crystal & space group & functional & stiffness coefficient c$_{11}$ [GPa] & stiffness coefficient c$_{12}$ [GPa] & stiffness coefficient c$_{13}$ [GPa] & stiffness coefficient c$_{22}$ [GPa] & stiffness coefficient c$_{23}$ [GPa] & stiffness coefficient c$_{33}$ [GPa] \\
\hline
Sr2ZnSbAs & Cmc21 & r2SCAN+rVV10 & 110 & 28.8 & 17.7 & 71.6 & 18.4 & 63.0 \\
orthorhombic ScAg$_{2}$Sn & Pmmn & r²SCAN & 154 & 59.3 & 69.8 & 157 & 61.8 & 76.4 \\